ZnAg5Sb (space group P4/mmm) | r2SCAN meta-GGA | reflectance at 450 nm 65 % | reflectance at 550 nm 75 % | reflectance at 633 nm 80 % | reflectance at 650 nm 81 %
SnAlPd4Mn2 (space group R-3m) | r2SCAN meta-GGA | C_abs/V of a small sphere in water (400–700 nm) 28 μm²/μm³ | C_abs/V of a small sphere in water (700–1350 nm) 5.5 μm²/μm³
SnInLaGe (space group Pmmm) | r2SCAN meta-GGA | real permittivity ε′ at 633 nm -15 | imaginary dielectric function ε2(633 nm) 19
Pt2Rh6Co (space group C2/m) | r2SCAN meta-GGA | maximum sphere-projected spin moment 2.28 μB
Pt4CaBa (space group F-43m) | r2SCAN meta-GGA | N(EF) with SOC 0.71 per eV per atom
Ga2IrSr (space group Pmmn) | r2SCAN meta-GGA | C_abs/V of a small sphere in water (400–700 nm) 21 μm²/μm³ | C_abs/V of a small sphere in water (700–1350 nm) 6.0 μm²/μm³
Cs4Y3UTe8 (space group R-3m) | r²SCAN+rVV10 | dNN(Y–Te) 3.11 angstrom | dNN(U–Te) 3.17 angstrom | dNN(Cs–Te) 3.74 angstrom
FeCsIO6 (space group P312) | r2SCAN meta-GGA | calculated band gap Eg 0.17 eV
Sc6Ni2Si (space group Immm) | r2SCAN meta-GGA | volume per atom 19.3 Å^3/atom
KCaLaH6 (space group P-6) | r²SCAN shifted to the HSE06 gap | long-wavelength refractive index 1.96 | optical dielectric constant 3.85 | refractive index n (λ = 589 nm) 2.04 | long-wavelength birefringence 0.026 | double refraction for 589 nm light 0.019 | Abbe number 18
AlTiHf2 (space group P4/mmm) | r2SCAN meta-GGA | N(EF) with SOC 0.86 per eV per atom | binding energy per atom relative to free atoms (SOC included) 5.31 eV/atom
AlErTeO6 (space group P-31c) | r²SCAN shifted to the HSE06 gap | no(589 nm) 1.86 | refractive index for 589 nm light polarised parallel to the c-axis 1.82